Simulation summary

N dopant at the O site of amorphous In-Zn-O with cation ratio In:Zn = 1:5, in place of an O atom that was bonded to two Zn (1.98, 2.01 Å) and two In (2.16, 2.23 Å) by HISS (remark: a learned potential made the glass; not checked against measurements, and a related check on crystals missed; a single hole may be bound too weakly; one site in one model) => effective correlation energy U -0.08 eV
molecular O2 trapped interstitially in an amorphous In/Ga/Zn oxide, In:Ga:Zn = 1:3:2, site: beside a void, form at q = 0: triplet O2, metal bonds: none on either O by DD-PBE0 (remark: a learned potential made the glass; not checked against measurements, and a related check on crystals missed; one site in one model) => effective correlation energy U 0.02 eV